DFT results

According to r2SCAN+rVV10, P-3m1 Sc2C(0001) on Fm-3m CaF2(111) has a shortest nearest-neighbour distance across the interface of 2.22 Å and an interface dipole potential step ΔV of 2.53 eV.
At the r2SCAN+rVV10 level, cubic CuBr(110) with a fcc Au(110) overlayer shows a shortest nearest-neighbour distance across the interface of 2.68 Å and an interface dipole potential step ΔV of 0.0449 eV.
According to r2SCAN+rVV10, cubic AlAs(100) with a L10 MnPt(001) overlayer has a shortest nearest-neighbour distance across the interface of 2.52 Å.
At the r2SCAN+rVV10 level, cubic BAs(110) with a hexagonal La(0001) overlayer shows a shortest nearest-neighbour distance across the interface of 2.49 Å and an interface dipole potential step ΔV of -1.75 eV.
According to r2SCAN+rVV10, SiO2(101) [P4_12_12] with an α-SnWO4(010) overlayer has a shortest nearest-neighbour distance across the interface of 2.07 Å.
According to r2SCAN+rVV10, Fm-3m CoSi2(110) on R-3m RbSmO2(10-14), fit 3 has a shortest nearest-neighbour distance across the interface of 1.67 Å and an interface dipole potential step ΔV of 2.70 eV.
According to r2SCAN+rVV10, I4/mmm TiAl3(001) on Fddd BaAu2P4(001) has a shortest nearest-neighbour distance across the interface of 2.44 Å.
According to r2SCAN+rVV10, trigonal SrZn2P2(10-11) with a fcc Pt(100) overlayer, lattice match 3 has a shortest nearest-neighbour distance across the interface of 2.36 Å and an interface dipole potential step ΔV of 2.73 eV.
At the r2SCAN+rVV10 level, monoclinic MgWO4(010) with a tetragonal Nb3Si2(100) overlayer shows a shortest nearest-neighbour distance across the interface of 2.08 Å and an interface dipole potential step ΔV of -0.210 eV.
According to r2SCAN+rVV10, cubic CaO(100) with a bcc W(100) overlayer has a shortest nearest-neighbour distance across the interface of 2.34 Å and an interface dipole potential step ΔV of 3.72 eV.
At the r2SCAN+rVV10 level, cubic Cs2PtCl6(111) with a fcc Au(111) overlayer, lattice match 2 shows a shortest nearest-neighbour distance across the interface of 3.07 Å and an interface dipole potential step ΔV of 0.592 eV.
At the r2SCAN+rVV10 level, monoclinic As2Te3(001) with a hexagonal Ti5Si3(10-10) overlayer shows a shortest nearest-neighbour distance across the interface of 2.35 Å and an interface dipole potential step ΔV of -0.433 eV.
According to r2SCAN+rVV10, rhombohedral BiFeO3(11-20) with a tetragonal TiAl3(001) overlayer has a shortest nearest-neighbour distance across the interface of 1.80 Å.
At the r2SCAN+rVV10 level, cubic Rb2Se(110) with a cubic Fe(110) overlayer shows a shortest nearest-neighbour distance across the interface of 2.51 Å and an interface dipole potential step ΔV of 3.40 eV.
At the r2SCAN+rVV10 level, orthorhombic Ca2SiO4(100) with a fcc Cu(111) overlayer, lattice match 2 shows a shortest nearest-neighbour distance across the interface of 2.29 Å and an interface dipole potential step ΔV of 2.62 eV.
According to r2SCAN+rVV10, tetragonal CsAgO(110) with a tetragonal TiAl3(001) overlayer has a shortest nearest-neighbour distance across the interface of 1.77 Å and an interface dipole potential step ΔV of 2.79 eV.